## reaction CuI* + Al* → AlI* + Cu* on Al-terminated θ-CuAl2(001) precovered with 15.7 Al per nm², A = 1.46 nm²
rev-vdW-DF2 results
remark: the surface itself rearranges; the barrier may be too low, as DFT didn't follow the whole path; DFT didn't follow the whole path
Cu-I bond length in the transition state (breaking bond): 2.67 Å
forming I-Al bond distance at the TS: 3.42 Å
rigid-slab imaginary frequency at the first-order saddle point, given as a positive number: 6 cm-1
transition-state net Bader charge of the adsorbate: -1.47 e
zero-point energy correction to the forward activation energy: -0.01 eV